First-principles data

* hexagonal calcium manganese germanide CaMnGe [P63/mmc]: r²SCAN computed band gap 0.00 eV
* orthorhombic Cs2Se (cesium selenide) [Fdd2]: rev-vdW-DF2 magnetic moment 0.00 μB per atom